Simulation summary

With LAK with a full core hole on r2SCAN geometries, we obtain for an O atom (neighbours Ga at 1.85 Å (which has 4 O), Ga at 1.95 Å (5 O), Ga at 1.96 Å (4 O)) in amorphous InGaZnO_x (In/Ga/Zn molar ratio 2/3/1) (sample 3, generated by quenching, no defect introduced, smeared by 1 eV, energy axis anchored to the peak position measured for ZnO) (remark: not checked against measurements; a learned potential made the glass) an O K-edge XANES peak height (absolute cross section, peak 1 of 3) of 1.09 Mb, an O K-edge XANES peak height (absolute cross section, 2nd of 3 peaks) of 0.84 Mb and an oxygen K-edge X-ray absorption cross section at peak 3 of 3 of 0.65 Mb.
Calculations on a 4-layer stack of GaS in AbbA BaaB AccA CaaC stacking (sites lettered from the bottom, anions in capitals) with r2SCAN+rVV10 (remark: not checked against measurements) yield an average electrostatic potential at the atoms of layer 2 relative to those of layer 1 (layers numbered from the bottom) of 6.2 mV, a number of electrons transferred per unit area from layer 1 to layer 2 above it of -0.03 ×10¹² cm⁻², an average electrostatic potential at the atoms of layer 3 relative to those of layer 2 (layers numbered from the bottom) of -10.8 mV, a number of electrons transferred per unit area from layer 2 to layer 3 above it of 0.52 ×10¹² cm⁻², an average electrostatic potential at the atoms of layer 4 relative to those of layer 3 (layers numbered from the bottom) of -5.8 mV and a number of electrons transferred per unit area from layer 3 to layer 4 above it of 0.02 ×10¹² cm⁻².
With ωB97M-V//r2SCAN+rVV10, we obtain for the reaction Fe* + 3 CH3OH(g) → Fe vacancy holding 3 H + Fe(OCH3)3(g) at a top Fe atom (originally bonded to 5 O) on bare α-Fe2O3(01-12) (1.35 nm² cell) (remark: r2SCAN+rVV10 missed its lab check on which materials etch) a net reaction energy per atom removed of 0.38 eV.
Calculations on Ti replacing Ni at the Σ3 (111)[1-10] symmetrical tilt grain boundary in C1 NiSi2 (one solute per 0.88 nm² of boundary area) with r2SCAN meta-GGA (remark: not checked against measurements; a lower, rearranged form isn't counted; the solute relaxes over 1 Å off that site) yield a segregation energy from its most stable form, off the lattice sites beside an empty Ni site, in bulk NiSi2 (negative if bound) (most stable site) of -0.90 eV.
Calculations on an adsorbed Mo atom on the Si termination of C11b MoSi2(001) (unreconstructed, termination with the lowest surface energy) with DFT (PBEsol) (remark: not checked against measurements; its lowest form is Mo on Si's site plus Si adatom; this ideal face wouldn't be stable in equilibrium; may not be converged with the cell's size) yield an effective formation energy at 300 °C relative to the stoichiometric bulk crystal of 2.15 eV.
With ωB97M-V//ωB97X-D3(BJ), we obtain for gaseous Fe(CO)2(NO)2 (name: dicarbonyldinitrosyliron) (remark: spin-contaminated) an iron 3d content of the orbital containing the added electron in the relaxed negative ion of 54 %, a carbon 2p content of the orbital containing the added electron in the relaxed negative ion of 14 %, an oxygen 2p content of the orbital containing the added electron in the relaxed negative ion of 14 %, a nitrogen 2p content of the orbital containing the added electron in the relaxed negative ion of 11 % and a root-mean-square orbital radius r_rms of the excess electron (relaxed anion) of 1.7 angstrom.
With r2SCAN ΔSCF, we obtain for an In atom (with a share of the trapped electrons; neighbours O at 2.14, 2.22, 2.27, 2.30 and 2.43 Å; nearest metal Zn at 2.68 Å; 1.85 Å from the defect) at an O vacancy (charge 0; the missing O was bonded to 1 In and 2 Zn; nearest metals Zn at 1.6 Å, Zn at 1.6 Å, In at 1.8 Å, In at 3.1 Å and In at 3.6 Å) in a-InZnO (In:Zn = 5:1) (remark: not checked against measurements; a learned potential made the glass) an In 3d XPS binding energy shift vs. the mean over In atoms in the defect-free film of -0.21 eV.
Calculations on an O atom (of a hydroxyl; neighbours Ga at 1.84 Å (which has 4 O), Zn at 2.11 Å (5 O); H at 0.989 Å; 0.99 Å from the defect) at an O vacancy holding two H (charge +2; as one H on metal and a hydroxyl; the missing O was bonded to 2 Ga and 1 Zn; nearest metals Ga at 1.7 Å, Zn at 2.1 Å, Ga at 2.9 Å, Ga at 3.1 Å and Zn at 3.3 Å) in amorphous InGaZnO_x (In/Ga/Zn molar ratio 1/2/1) with LAK ΔSCF on r2SCAN geometries (remark: a learned potential made the glass; includes a lasting rearrangement of the glass; without the cell's charged background, about 0.2 eV higher per unit of positive charge) yield an O 1s XPS binding energy shift vs. the mean over O atoms in the defect-free film of 1.27 eV.
With HSE06//r2SCAN+rVV10, we obtain for H-terminated Ge(110) (one H per top Ge) with 17.7 O per nm² adsorbed (surface area of 1.36 nm² per cell) (remark: a rebuilt layer, which a real surface needn't reach; r2SCAN+rVV10 missed its lab check on level shifts) a vacuum level shift relative to the unmodified surface, referenced to the electrostatic potential deep in the slab of 2.13 eV.
Calculations on gaseous SiHEt (name: ethylhydridosilicon) with binary-encounter-Bethe (BEB) theory on G0W0 levels//ωB97X-D3(BJ) (remark: not checked against measurements) yield an electron energy at the peak of the ionisation cross section of 62 eV.
With r2SCAN meta-GGA, we obtain for an In atom (bonded to 5 O; 3.27 Å from the defect) at interstitial H (charge -1; as H on metal; nearest metals Zn at 1.6 Å, In at 2.0 Å, In at 3.3 Å, In at 3.3 Å and Zn at 3.4 Å) in amorphous InGaZnO_x (In/Ga/Zn molar ratio 5/1/6) (remark: such values missed their lab check, which had only other elements; a learned potential made the glass; usually not the lowest form at this charge) an indium-115 quadrupolar coupling C_Q of -204 MHz and an electric field gradient asymmetry parameter of 0.11.
With r2SCAN on HSE06 geometries, we obtain for selenium substituting for oxygen in baddeleyite (zirconium dioxide) (charge +3, spin 1/2, on the O site with 3 Zr at a mean 2.09 Å, about C1 symmetry, nucleus: O with 4 Zr at 2.12 to 2.31 Å, 2.94 Å from the atom with the most spin) (remark: this charge is never the stable one; in a test radical the isotropic part was over 25% off the all-electron value) a ¹⁷O hyperfine coupling (Axx + Ayy + Azz)/3 of -7.84 MHz and an anisotropic ¹⁷O hyperfine coupling constant b (A∥ = a + 2b) of -4.17 MHz.
Calculations on the aqueous oxidation of the Si-Si bond of SiH2(NH2)-SiH3 (a cluster model of silicon-rich nitride) by H2O2 (3 additional explicit water molecules, 1 M etchant, stepwise oxidation) with ωB97M-V/SMD//B3LYP-D4 (remark: this method missed its lab check; no saddle was found, so a constrained structure stands in for it) yield an electronic energy of the Si–O bond-forming first transition state with respect to the separated reactants of 0.5 kJ/mol.
With r2SCAN+rVV10, we obtain for the reaction La-O + HBr → La-Br + H-O of one molecule with one La-O bond in vitreous La2O3 (at one 2.53 Å bond picked for a low transition state, with the attacked La bonded to 6 O, and the leaving O to 4 La at angles of 98°, 106° and 139° to the bond, in the product) (remark: a learned potential made the glass; other bonds change too; the molecule falls apart with no barrier; the attacked bond doesn't fully break) a Bader charge on the attacked La atom of 2.08 e, a Bader charge on the leaving O atom of -1.36 e, a Bader charge q of the Br from the incoming molecule of -0.75 e and a net atomic charge of the transferred H from Bader analysis of 0.59 e.
With rev-vdW-DF2, we obtain for the CH adsorbate on Rh(100) a q_Bader(ads) of -0.40 e, a change in work function due to adsorption of one adsorbate per 1.16 nm² of -0.11 eV and a highest harmonic vibrational frequency of the adsorbate of 2880 cm-1.
Calculations on the dissociation step *SiF3CH3 → *CH3 + *SiF3 on the (110) facet of CoSi2 terminated by both Co and Si with optB88-vdW//rev-vdW-DF2 (remark: not checked against measurements) yield a ΔEr (each adsorbed species calculated separately) of -0.24 eV.
Calculations on the band of the bend of NH bonded to two Si (mixed with the antisymmetric Si-N stretch of NH bonded to two Si; the 2nd highest in wavenumber of 3 such; one mode per cell) at the reacting site after the step N-H* + B2H6 → N-B2H5* + H2 on β-Si3N4(0001) with 6.0 NH2/nm² and 6.0 NH/nm² (in-plane cell area of 1.5 nm²) with r2SCAN+rVV10 (remark: such values missed their lab check in r2SCAN+rVV10; the product may have lower forms) yield a harmonic wavenumber of 1149 cm-1 and a harmonic freq. (deuterated, H → D) of 1004 cm-1.
With HSE06 hybrid DFT, we obtain for a Si vacancy near the interface of pseudomorphic Si on Si0.75Ge0.25(001) (7.6 Å into the Si0.75Ge0.25 from interface 1, at a site bonded to 1 Ge + 3 Si) (remark: one site in one model; a broken-symmetry spin state; this method missed its lab check) a thermodynamic transition level ε(0/-1) relative to the Si valence band maximum of 0.72 eV and a depth of the (0/-1) transition level below the Si conduction band edge of 0.26 eV.
Calculations on a hydrogen interstitial defect paired with tin substituting for silicon in alpha-quartz silica (space group P3221, no. 154) (spin magnetic moments of 1 and 0 μB in charge states 0 and -1, respectively) with HISS + one-dimensional multiphonon theory with HSE06 coupling (remark: it has rearranged away from the named sites; the carrier changes its orbital on the way; from an extrapolated curve; depends on where the coupling is taken; such values missed their lab check badly, and real capture can be far faster) yield a direct nonradiative multiphonon electron capture cross section at T = 300 K, initial charge state 0 of 1.8e-22 cm².
With B3LYP-D4/C-PCM, we obtain for the intermediate in the aqueous cleavage of the Sn-O bond of Sn(OH)-OSnOH (a cluster model of SnO) by HF (3 further explicit waters, etchant at 1 mol/L, a path on which the metal first binds the new group; at this point: with the bond whole and a new group other than water on the metal) a Sn(central)–O(leaving) bond length of 2.204 angstrom, a Sn-F bond length (entering group) of 2.091 angstrom and a new bond–leaving group bond angle of 86 deg.
Calculations on a parallel bilayer of WSi2N4 midway between AbBcBbA BcCaCcB and AbBcBbA CaAbAaC stacking (under a vertical pressure of 2 GPa, sites lettered from the bottom, anions in capitals) with optB86b-vdW (remark: not checked against measurements) yield an energy (enthalpy) relative to AbBcBbA BcCaCcB stacking of 19.03 meV per unit cell and an interlayer distance between facing atomic planes of 2.902 angstrom.
Calculations on an O atom (bonded to 2 In, 1 Ga and 1 Zn; 2.88 Å from the defect) at an O vacancy (charge +2; the missing O was bonded to 3 In and 1 Zn; nearest metals Zn at 2.1 Å, In at 2.3 Å, In at 2.4 Å, In at 2.6 Å and Ga at 3.8 Å) in amorphous InGaZnO_x (In/Ga/Zn molar ratio 3/1/1) with r2SCAN meta-GGA (remark: not checked against measurements; a learned potential made the glass; without the cell's charged background, about 0.2 eV higher per unit of positive charge; with the core hole its sign may differ) yield an O 1s binding energy shift without final-state effects, relative to the O average in the defect-free film of 0.35 eV and an initial-state O 1s core-level shift (CLS) from the same atom's binding energy in the pristine structure of 0.25 eV.
Calculations on the reaction Si-O + NH3 → Si-NH2 + H-O of one molecule with one Si-O bond in a-SiOₓ (x = 1.5, Si44O66 model) (Si–O site (1.63 Å, chosen for a low product energy), product: attacked Si bonded to 4 O, leaving O to 2 Si, angle 153° relative to the bond) with r2SCAN+rVV10 (remark: the glass is a bond-switching model) yield a Bader charge on the attacked Si atom of 3.24 e, a Bader charge on the leaving O atom of -1.48 e, a Bader charge q of the N from the incoming molecule of -1.62 e and a net atomic charge of the transferred H from Bader analysis of 0.66 e.
Calculations on calcium substituting for magnesium in magnesium aluminate spinel with HSE06 hybrid DFT (remark: this charge state isn't settled) yield a nearest-neighbor Ca-O distance (charge state 0) of 2.09 angstrom and a displacement of Ca from the lattice site in charge state 0 of 0.01 angstrom.